1. gaseous SbCl2(OiPr), name: dichloro(isopropoxo)antimony: ωB97X-D3(BJ) distance between the central Sb atom and a coordinating Cl atom 2.339 Å, interatomic distance d(Sb-O) 1.912 Å, chlorine–antimony–chlorine angle 95 deg, Cl–Sb–O valence angle 98 deg